When a nearest-neighbor C_B–H_i pair in zinc-blende boron nitride (charge state 0) is calculated with r2SCAN, the average partial charge from Bader analysis of 3 nitrogen atoms 1.7 Å away from the defect center is -1.84 e, the net Bader charge of one nitrogen atom located 1.8 Å from the centre of the defect is -2.14 e, the average partial charge from Bader analysis of 7 boron atoms 2.5 Å away from the defect center is 2.20 e, the average partial charge from Bader analysis of 3 boron atoms 2.8 Å away from the defect center is 2.20 e and the net Bader charge of one nitrogen atom located 3.9 Å from the centre of the defect is -2.20 e.

When an O atom (bonded to 3 Ga at 1.84 to 1.90 Å) in amorphous Ga2O3 (defect-free, quenched sample 2) is calculated with HSE06 on r2SCAN geometries (remark: such values missed their lab check; a learned potential made the glass), the C_Q(¹⁷O) is 4.47 MHz.

When a free pair of neutral boron and phosphorus atoms (b = 0 trajectory on the lowest electronic state found, as a function of relative translational energy) is calculated with scalar-relativistic MP2 (remark: not checked against measurements; less sure, as one determinant describes the pair poorly), the minimum approach distance at an energy of 3000 eV is 0.1505 Å.

We ran ωB97M-V//ωB97X-D3(BJ) on the gas-phase reaction Al(CH3CH(CH3)O)(CH3)2 + cyclo[OSiH2OSiH2OSiH2OSiH2] → Al(OSiH2OSiH2OSiH2OSiH2CH3)(CH3CH(CH3)O)(CH3) (second reactant: a molecular model of a siloxane ring of four Si; surface modeled: silica) (remark: not checked against measurements) and found that its enthalpy of activation at 298 K (singlet pathway, from separated reactants) is 16.2 kJ/mol.

When the cleavage of the Si-N bond in SiH(NH2)2-NHSiH3 (a model cluster for hydrogen-rich silicon nitride or polysilazane) by aqueous HF (1 M etchant, 3 more waters treated explicitly, associative channel) is calculated with ωB97M-V/SMD//B3LYP-D4 (remark: this method missed its lab check; the change with temperature is unreliable; probably overstates the barrier, as another protonated group would leave first; ωB97M-V's Si-N barriers are far below those from measured etch rates), the effective activation Gibbs energy at 80 °C (maximum rise above the lowest preceding minimum, reactants included) is 65.8 kJ/mol and the log10 of the Eyring rate constant per bond (s⁻¹) at 80 °C and 1 M etchant is 3.1.

We ran PBEsol on r2SCAN geometries on a Pt_i center in tungsten silicide (I4/mmm) (remark: not checked against measurements; may not be converged with the cell's size) and found that its Pt defect formation energy (reference: elemental bulk Pt) is 4.18 eV.

When wurtzite Al0.75Sc0.25N with 4.17% Ca on the cation sublattice and 4.17% O on the anion sublattice (zero external stress, random alloy modelled by one Al34Sc12Ca2N46O2 SQS) is calculated with r2SCAN+rVV10 (remark: this method missed its lab check), the high-frequency dielectric constant perpendicular to the c axis is 4.79 and the high-frequency relative permittivity ε_∞ along c is 4.99.

We ran transition-state theory on ωB97M-V//PBE0-D3(BJ) on the gas-phase reaction BBr3 + HF → BFBr2 + HBr (remark: not checked against measurements; the barrier from the reactants' complex may be much higher) and found that its log10 of the pseudo-first-order rate constant in s⁻¹ at 100 Pa of co-reactant and 200 °C is -2.8, its log10 of the pseudo-first-order rate constant in s⁻¹ at 100 Pa of co-reactant and 300 °C is -1.7 and its log10 of the pseudo-first-order rate constant in s⁻¹ at 100 Pa of co-reactant and 400 °C is -1.0.

When CH3CH(CH3)OH* dissociation to CH3CH(CH2)OH* + H* on PF3/Rh(111) with 3.0 PF3 species/nm² (1.01 nm² surface supercell) is calculated with rev-vdW-DF2, the transition-state C–H bond length for the bond being broken is 1.52 Å, the TS imaginary mode frequency with a frozen slab (absolute value) is 923 cm-1, the Bader charge on the adsorbate in the transition state (net) is 0.12 e and the change in forward activation energy on including zero-point energy is -0.14 eV.

When an intermediate in the gas-phase ligand metathesis AlCl3 + Al(C2H5)3 → Al(C2H5)Cl2 + Al(C2H5)2Cl (singlet, with both the reactant and the product bonds) is calculated with ωB97X-D3(BJ), the r_Al–Cl (bond formed during the reaction) is 2.29 Å and the Mayer bond order of the Al–Cl bond formed in the reaction is 0.61.

We ran r2SCAN+rVV10//rev-vdW-DF2 on the reaction Ti(N(CH3)2)2Cl2* → Ti(N(CH3)2)Cl2* + N(CH3)2* on Si-terminated C54-TiSi2(111) precovered with 17.6 Si per nm² (1.36 nm² surface supercell) (remark: the same calculation in rev-vdW-DF2 missed its lab check on clean surfaces' barriers; the layer has a lower arrangement that the search missed; the saddle has no imaginary mode on a rigid slab; counts from the reactant's rearranged layer; the search may have missed a lower arrangement of the layer; DFT didn't follow the whole path) and found that its E_TS relative to the gas-phase reactant is -0.62 eV.

We ran detailed balance with unit sticking on r2SCAN+rVV10//rev-vdW-DF2 on adsorbed C2H4 on N/Ti-terminated TiN(100) (remark: the same calculation in rev-vdW-DF2 missed its lab check on binding energies) and found that its log10 of the thermal desorption rate constant k_des in s⁻¹ at 200 °C is 10.3, its log10 of the thermal desorption rate constant k_des in s⁻¹ at 300 °C is 11.1 and its log10 of the thermal desorption rate constant k_des in s⁻¹ at 400 °C is 11.6.

We ran HISS on interstitial H near the Al2O3/GaN(0001) interface (0.8 Å into the GaN from interface 2, the N face, (000-1), of GaN against Al2O3, bonded to 1 N at charge +1, bonded to 3 Al at charge -1, Fermi level at the VBM of GaN, against H2 molecules) (remark: one site in one model; the H stays a proton, with its electrons on the stack's own atoms; not checked against measurements) and found that its E^f (q = 0) is 2.58 eV.

We ran r2SCAN+rVV10 on the reaction 1/2 Cl2(g) → Cl(surface) on GaAs(110) surface carrying 1.5 adsorbed chlorine atoms per nm², with no adsorbates beforehand (surface unit cell of 1.35 nm²) (remark: this method missed its lab check on metals) and found that its average reaction energy from zero to this coverage is -1.70 eV.

We ran B2GP-PLYP-D3(BJ)//ωB97X-D3(BJ) on the production of NSi2H6⁻ plus GaCl2 by dissociative attachment of a free electron to vapor-phase GaCl2(NSi2H6) (remark: not checked against measurements) and found that its thermodynamic energy threshold E_thr at 0 K is 1.12 eV.

We ran transition-state theory on r2SCAN+rVV10 on the reaction O-[C4H12NSi]* + Ru(EtCp)2 → O-Ru(EtCp)* + [C4H12NSi]EtCp (Ru(EtCp)2 = bis(ethylcyclopentadienyl)ruthenium) at a full inhibitor layer of bis(dimethylamino)dimethylsilane (bound by SiMe2(NMe2)2 + H* → SiC4H12N* + C2H7N; 1.7 per nm²) on non-crystalline HfO2 with 6.7 surface OH groups per square nanometer (A = 1.19 nm², P = 10 Pa) (remark: not checked against measurements; from a constrained structure, not a true saddle; one patch of a glass that a learned potential made; the final products' energy is unknown; with estimated vibrations) and found that its log10 of the site-normalised net rate (s⁻¹) at 150 °C, parallel reactions not considered is -56.2, its log10 of the site-normalised net rate (s⁻¹) at 250 °C, parallel reactions not considered is -45.8 and its log10 of the site-normalised net rate (s⁻¹) at 350 °C, parallel reactions not considered is -38.7.